{"formula": "A15 Nb3Sn", "case": "+3% isotropic strain within the (001) plane", "xc": "PBEsol", "remark": "doubtful", "E(ε) − E(0) [meV/atom]": 20.95}
{"formula": "La4PtSe3", "sg": "Cmmm, orthorhombic", "case": "+0.5% [010] uniaxial strain", "xc": "PET-OMAD-S (machine-learned potential)", "E(ε) − E(0) [meV/atom]": 0.184, "axial stress under uniaxial loading (tensile positive) [GPa]": 0.437}
{"formula": "Hf5RhRu4", "sg": "P4/mmm", "case": "+2% biaxial strain in the (001) plane", "xc": "PBEsol", "E(ε) − E(0) [meV/atom]": 16.39, "average in-plane stress (σxx + σyy)/2 (tensile > 0) [GPa]": 7.971}
{"formula": "Ni12AlP3", "sg": "P4/mmm, tetragonal", "case": "-0.8% isotropic strain within the (100) plane", "xc": "PET-MAD-S 1.6 (machine-learned potential)", "E(ε) − E(0) [meV/atom]": 1.243, "average in-plane stress (σxx + σyy)/2 (tensile > 0) [GPa]": -2.499}
{"formula": "ordered CsSn0.5Ge0.5I3", "sg": "R3m, rhombohedral", "case": "+2% [11-20] uniaxial strain", "xc": "PBEsol", "E(ε) − E(0) [meV/atom]": 1.038, "axial stress under uniaxial loading (tensile positive) [GPa]": 0.396}
{"formula": "Al4SiO8", "sg": "C2/m, monoclinic", "case": "-2.4% isotropic strain within the (001) plane", "xc": "PET-OMat-S+D3(BJ) (machine-learned potential)", "E(ε) − E(0) [meV/atom]": 12.71, "average in-plane stress (σxx + σyy)/2 (tensile > 0) [GPa]": -8.507}
{"formula": "SrPd4O8", "sg": "R-3m, rhombohedral", "case": "-3% isotropic strain within the (0001) plane", "xc": "BEEF-vdW", "E(ε) − E(0) [meV/atom]": 16.66, "average in-plane stress (σxx + σyy)/2 (tensile > 0) [GPa]": -5.761}
{"formula": "orthorhombic KNbO3", "case": "+3% [001]/[100] shear strain", "xc": "CHGNet 0.3.0 (machine-learned potential)", "E(ε) − E(0) [meV/atom]": 2.240, "σ_shear [GPa]": 1.724}
{"formula": "LuB2C2", "sg": "P4/mbm, tetragonal", "case": "+4.5% [110]/[001] shear strain", "xc": "PET-MAD-S 1.6 (machine-learned potential)", "E(ε) − E(0) [meV/atom]": 4.103, "σ_shear [GPa]": 3.012}
{"formula": "potarite (PdHg)", "sg": "P4/mmm, tetragonal", "case": "+1.5% [100]/[001] shear strain", "xc": "MACE-MPA-0 (machine-learned potential)", "E(ε) − E(0) [meV/atom]": 0.658, "σ_shear [GPa]": 0.779}
{"formula": "ordered Cd0.8Hg0.2Se0.4Te0.6", "sg": "R3m, rhombohedral", "case": "uniaxial [11-20] strain of +3.6%, laterally clamped", "xc": "r²SCAN", "E(ε) − E(0) [meV/atom]": 7.955, "axial stress under uniaxial loading (tensile positive) [GPa]": 2.282}
{"formula": "MnCo2Zn3", "sg": "Cmmm", "case": "+1% biaxial strain in the (001) plane, other dimensions held", "xc": "MACE-MPA-0 (machine-learned potential)", "E(ε) − E(0) [meV/atom]": 2.389, "average in-plane stress (σxx + σyy)/2 (tensile > 0) [GPa]": 2.916}